Simulation summary

## Ag1 Cl6 Cs1 In1 K1 (space group F-43m, No. 216)
HSE06 results
remark: doubtful: it includes the strain energy of another functional's geometry
energy of mixing ΔE_mix (reference states: Cs2AgInCl6 and K2AgInCl6, both in space group Fm-3m): 1.233 meV/atom